Computed values

Bi2Se3O9 in P21/c, substitutional nitrogen on the oxygen site (N(O)), site 4e, (x, y, z) = (0.49, 0.03, 0.3), μ limit with the lowest defect E_form
functional: r²SCAN with HSE06 band edges
formation energy (EF = Eg/2): 3.15 eV

AlZnAsSe in R3m, substitutional dysprosium on the zinc site (Dy(Zn)), under the most favorable growth conditions for the defect
functional: r²SCAN with HSE06 band edges
formation energy (EF = Eg/2): 1.79 eV

InSiTe3 in C2/m, As on Te's site, site 8j at 0.24 0.17 0.74, in the growth that favours it most
functional: r²SCAN+rVV10 with HSE06 band edges
formation energy (EF = Eg/2): 0.85 eV

stannite ZnCu2GeSe4, substitutional fluorine on the selenium site (F(Se)), under the most favorable growth conditions for the defect
functional: r²SCAN with HSE06 band edges
formation energy (EF = Eg/2): 1.55 eV